Calculated properties

[r2SCAN+rVV10] silicon (100)-(2×1) surface with one OH group and one hydrogen atom per dimer and the groups lined up on one side of the row, band of the bend of OH bonded to Hf and Si (one mode per cell) at the reacting site after the step O-H* + HfCl4 → O-HfCl3* + HCl, 1.2 nm² surface cell (remark: not checked against measurements; this method's intensities are noisy on Si and Ge, and weak ones by twofold or more; the product may have lower forms): surface-normal component of the infrared intensity per cell = 74 km/mol
[r2SCAN+rVV10] α-cristobalite SiO2(101) slab bearing 4.9 single silanols (≡Si-OH) per square nanometer of surface, band of the Si-O stretch of OH bonded to Si (mixed with the motion of the slab's own bonds; bend of OH bonded to Si; one mode per cell) at the reacting site before the step O-HfCl3* + H2S → O-HfCl2(SH)* + HCl (earlier: HfCl4 binds at O-H and loses Cl as HCl), 1.6 nm² surface cell (remark: not checked against measurements): surface-normal component of the infrared intensity per cell = 10 km/mol
[r2SCAN+rVV10] β-Si3N4(0001) with NH2 and NH coverages of 6.0 and 6.0 nm⁻², band of the antisymmetric N-H stretch of weakly hydrogen-bonded NH2 bonded to Hf and Si (one mode per cell) at the reacting site after the step N-H* + Hf(OMe)4 → N-Hf(OMe)3* + MeOH, 1.5 nm² surface cell (remark: not checked against measurements; the product may have lower forms): surface-normal component of the infrared intensity per cell = 3.2 km/mol